Simulation summary

CaNi4In2 (I4/mcm) by r2SCAN -> volume per atom 16.4 Å3/atom
Rb3BaPu2O9 (Cm) by r2SCAN -> volume per atom 17.8 Å3/atom
Gd(CO3)F (P-62m) by r2SCAN -> volume per atom 11.2 Å3/atom
Ni15GaSb4 (P4/mmm) by r2SCAN -> volume per atom 12.3 Å3/atom
NaHgReO4 (Cmcm) by r2SCAN+rVV10 -> volume per atom 19.2 Å3/atom
Mg4Zn (I4/m) by r2SCAN -> volume per atom 20.5 Å3/atom
RbPbSmBr6 (P-31c) by r2SCAN+rVV10 -> volume per atom 39.2 Å3/atom
Tl3Mg2US6 (C2/m) by r2SCAN -> volume per atom 24.0 Å3/atom
CaFeIn5 (P4/mmm) by r2SCAN -> volume per atom 23.5 Å3/atom
Hf4CS5 (C2/m) by r2SCAN -> volume per atom 18.8 Å3/atom
Ca3Ag8Ga3 (Immm) by r2SCAN -> volume per atom 20.8 Å3/atom
Sc3Bi2Se (C2/m) by r2SCAN+rVV10 -> volume per atom 24.5 Å3/atom